* ScIrCoGa (space group F-43m, No. 216): PBEsol+SOC density of states within about 0.2 eV of the Fermi energy 0.281 states/eV per atom
* BaRu2P2 (space group I4/mmm, No. 139): TM density of states within about 0.2 eV of the Fermi energy 0.325 states/eV per atom